Simulation summary

bare Ru(0001) compared with AlN(0001) (0.75 ML NH2 and 0.25 ML NH3 on the top-layer Al sites), initial uptake of bis(ethylcyclopentadienyl)ruthenium after the inhibitor acetylacetone (enol) (100 Pa; a layer with a one-molecule gap in each cell wherever it stays), P_prec = 10 Pa
functional: transition-state theory on rev-vdW-DF2//r²SCAN+rVV10 (no better than guessing on published processes)
remark: this method missed its lab check on sticking probabilities; first steps on ideal surfaces, not a film's selectivity; this approach missed its lab check on selectivity; uptake on AlN may be too low; uptake on Ru(0001) may be too high
log10 uptake rate on Ru(0001) minus log10 uptake rate on AlN at 150 °C: 35.7
log10 uptake rate on Ru(0001) minus log10 uptake rate on AlN at 250 °C: 28.7
log10 uptake rate on Ru(0001) minus log10 uptake rate on AlN at 350 °C: 23.9

monoclinic gallium oxide, C substitutional on O (CO), charge +1, spin 1/2, on the O site with 3 Ga at a mean 1.87 Å, about Cs symmetry, nucleus: O with 4 Ga at 1.91 to 2.07 Å, 2.73 Å from the atom with the most spin, mean of 2 alike
functional: r²SCAN on HSE06 geometries
remark: this charge is never the stable one; in a test radical the isotropic part was over 25% off the all-electron value
isotropic hyperfine interaction with the oxygen-17 nucleus: -9.53 MHz
anisotropic ¹⁷O hyperfine coupling constant b (A∥ = a + 2b): -5.30 MHz